Simulation summary

ordered In0.6Ga0.4 (space group No. 127) by r²SCAN → field gradient Vzz (Ga) -3.37 ×10²¹ V/m², field gradient's asymmetry (Ga) 0.17, quadrupole coupling size (Ga) 13.9 MHz, highest NQR line (Ga) 6.99 MHz
CrRu4Ga3 (space group I4/mmm) by r²SCAN → mean interband ε2 from 800 to 2500 nm 28
RbLaTe4 (space group No. 125) by r²SCAN+rVV10 → field gradient Vzz (Rb) -1.49 ×10²¹ V/m², field gradient's asymmetry (Rb) 0.00, quadrupole coupling size (Rb) 4.82 MHz, highest NQR line (Rb) 2.41 MHz, field gradient Vzz (La) 1.95 ×10²¹ V/m², field gradient's asymmetry (La) 0.00
Ba2ZnAl2 (space group No. 71) by r²SCAN (remark: elastically unstable) → elastic constant (C11) 90.2 GPa, elastic constant (C12) 15.0 GPa, elastic constant (C13) 2.9 GPa, elastic constant (C22) 43.7 GPa, elastic constant (C23) 14.1 GPa, elastic constant (C33) 60.7 GPa
AgPb2Cl6 (space group P42/mnm) by r²SCAN+rVV10 → mean Bader charge (Ag) 0.79 e, mean Bader charge (Pb) 1.37 e, mean Bader charge (Cl) -0.59 e
KTaVO5 (space group No. 15) by r²SCAN+U → sizes of spin moments (with spin-orbit coupling, V) 0.72 μB
Ti2CrIn (space group No. 123) by r²SCAN → quadrupole coupling size (Cr) 17.8 MHz, highest NQR line (Cr) 8.92 MHz, field gradient Vzz (In) -4.72 ×10²¹ V/m², field gradient's asymmetry (In) 0.00, quadrupole coupling size (In) 88.1 MHz, highest NQR line (In) 14.7 MHz
MnPd5Pt6 (space group No. 71) by r²SCAN → log moment slope with log volume 0.85, hydrostatic bulk modulus 217 GPa